| Formula | System | Method | Remark | Thermochemical onset at 0 K [eV] |
|---|---|---|---|---|
| the gas-phase dissociative ionization e⁻ + RuMe3 → RuMe2⁺ + CH3 + 2 e⁻ | - | ωB97M-V//ωB97X-D3(BJ) | not checked against measurements | 9.79 |
| gas-phase dissociative attachment (e + NbF₅(C₂H₄) → C₂H₄ + NbF₅⁻) | - | r2SCAN-D4//ωB97X-D3(BJ) | not checked against measurements | -1.18 |
| the gas-phase dissociative electron attachment e⁻ + C2F5COF → C2F5⁻ + FCO | parent molecule: pentafluoropropionyl fluoride | PBE0-D3(BJ)//ωB97X-D3(BJ) | not checked against measurements | 1.91 |
| the gas-phase dissociative electron attachment e⁻ + Zr(CF3)(OMe)3 → Zr(OMe)3 + CF3⁻ | - | PBE0-D3(BJ)//ωB97X-D3(BJ) | not checked against measurements | 1.58 |
| POBr⁺ + Br + 2e⁻ channel in electron ionization of gaseous POBr₂ | - | PBE0-D3(BJ)//ωB97X-D3(BJ) | not checked against measurements | 11.89 |
| gas-phase ion-pair formation e⁻ + Ni(dmap)2 → Ni(dmap)⁻ + dmap⁺ (rearranged) + e⁻ | dmap: 1-dimethylamino-2-propoxo | r2SCAN-D4//ωB97X-D3(BJ) | not checked against measurements; a ground state's spin is unsure | 9.15 |
| the gas-phase dissociative ionization e⁻ + TaHF4 → TaHF3 + F⁺ + 2 e⁻ | - | r2SCAN-D4//ωB97X-D3(BJ) | not checked against measurements | 23.69 |
| gas-phase ion-pair formation e⁻ + HfCl4(OMe2) → HfCl3(OMe2)⁺ + Cl⁻ + e⁻ | - | r2SCAN-D4//ωB97X-D3(BJ) | not checked against measurements | 7.11 |
| gas-phase dissociative electron attachment e⁻ + PH2Ph → PHPh + H⁻ | - | ωB97M-V//ωB97X-D3(BJ) | not checked against measurements | 2.50 |
| gas-phase ion-pair formation e⁻ + Si(SiMe3)Cl2 → SiCl2⁻ + SiMe3⁺ + e⁻ | - | B2GP-PLYP-D3(BJ)//ωB97X-D3(BJ) | not checked against measurements | 6.85 |
| gas-phase negative ion formation via e⁻ + AsH₂(NH₂) → AsH(NH₂)⁻ + H | - | PBE0-D3(BJ)//ωB97X-D3(BJ) | not checked against measurements | 2.08 |
| gas-phase dissociative ionization e⁻ + Ta(NtBu)(NMe2)3 → Ta(NMe2)3⁺ + NtBu + 2 e⁻ | - | PBE0-D3(BJ)//ωB97X-D3(BJ) | not checked against measurements | 10.93 |
| electron-induced heterolytic cleavage RhCl(NH₂) → Rh(NH₂)⁺ + Cl⁻ in the gas phase | - | PBE0-D3(BJ)//ωB97X-D3(BJ) | not checked against measurements; a ground state's spin is unsure | 7.33 |
| gas-phase negative ion formation via e⁻ + RuS₂ → RuS⁻ + S | - | ωB97M-V//ωB97X-D3(BJ) | not checked against measurements; unsure, as CCSD(T) disagrees; a ground state's spin is unsure | 1.75 |
| gas-phase ion-pair formation e⁻ + AlMe2F → AlMe2⁺ + F⁻ + e⁻ | - | ωB97M-V//ωB97X-D3(BJ) | not checked against measurements | 9.63 |
| electron-induced heterolytic cleavage NbOF₃ → NbOF₂⁺ + F⁻ in the gas phase | - | ωB97M-V//ωB97X-D3(BJ) | not checked against measurements | 11.68 |
| the gas-phase ion-pair formation e⁻ + GeH3(tBu) → GeH3⁻ + tBu⁺ + e⁻ | - | B2GP-PLYP-D3(BJ)//ωB97X-D3(BJ) | not checked against measurements | 8.17 |
| the gas-phase dissociative electron attachment e⁻ + SnH2Br2 → SnHBr2 + H⁻ | - | ωB97M-V//ωB97X-D3(BJ) | not checked against measurements | 2.22 |
| gas-phase dissociative electron attachment e⁻ + GaMe(AsH3) → Ga(AsH3) + CH3⁻ | - | PBE0-D3(BJ)//ωB97X-D3(BJ) | not checked against measurements | 2.56 |
| gas-phase dissociative ionization e⁻ + SiH3(CH2Ph) → SiH2(CH2Ph) + H⁺ + 2 e⁻ | - | ωB97M-V//ωB97X-D3(BJ) | not checked against measurements | 17.40 |
| the gas-phase dissociative electron attachment e⁻ + c-C5HF7 → C5HF6⁻ (SMILES F[C]1C(F)=CC(F)(F)C1(F)F) + F | parent molecule: 1,3,3,4,4,5,5-heptafluorocyclopentene | ωB97M-V//ωB97X-D3(BJ) | not checked against measurements | 2.36 |
| gas-phase ion-pair formation e⁻ + Nb(NtBu)Br3 → NbBr3⁻ + NtBu⁺ (rearranged) + e⁻ | - | B2GP-PLYP-D3(BJ)//ωB97X-D3(BJ) | not checked against measurements; the double hybrid and the other functionals disagree | 10.00 |
| the gas-phase dissociative electron attachment e⁻ + TaF2Cl3 → TaFCl3 + F⁻ | - | ωB97M-V//ωB97X-D3(BJ) | not checked against measurements | 2.17 |
| the gas-phase ion-pair formation e⁻ + AlMe(OSiMe3) → AlMe⁺ + OSiMe3⁻ + e⁻ | - | r2SCAN-D4//ωB97X-D3(BJ) | not checked against measurements | 9.14 |